Computed values

Crystal; System; Functional; Remark; Result
amorphous Al2O3 film on amorphous SiO2; "Al atom (bonded to 3 O at 1.78 to 1.86 Å and 1 Al at 2.67 Å; 1.6 Å from the defect's centre; 4.0 Å into the amorphous Al2O3 from the interface) at an O vacancy (charge -2; 5.2 Å into the amorphous Al2O3 from the interface) in a stack"; HSE06 ΔSCF; "atoms' shifts narrowly missed their lab check; one small model of the interface; the frozen core made Al's shifts 12% off in test molecules"; ΔE_B(Al 2p) referenced to the average line position inside the a-Al2O3 layer without the defect -2.11 eV
bixbyite scandium(III) oxide; nearest-neighbor Al_Sc–Zr_Sc pair, charge +1, on the Sc site with 6 O at 2.12 Å and the Sc site with 6 O at 2.08 to 2.16 Å, atom: Al with 6 O at 1.94 to 2.01 Å, part of the defect; PBEsol ΔSCF on r2SCAN geometries; such values missed their lab check, which had only other elements; ΔE_B(Al 2p) relative to Al_Sc (q = 0) 0.23 eV
Al0.25Ga0.75N(0001)–Al2O3 interface structure; "Al atom (bonded to 4 O at 1.70 to 1.83 Å; 2.5 Å from the defect's centre; 4.5 Å into the amorphous Al2O3 from the interface at the Ga face (0001) of Al0.25Ga0.75N) at interstitial H (charge -1; 3.4 Å into the amorphous Al2O3 from the interface at the Ga face (0001) of Al0.25Ga0.75N) in a stack"; r2SCAN ΔSCF on HSE06 geometries; "atoms' shifts narrowly missed their lab check; one small model of the interface; the glass has partly ordered; the frozen core made Al's shifts 12% off in test molecules"; change in the same atom's Al 2p binding energy on introducing the defect -0.15 eV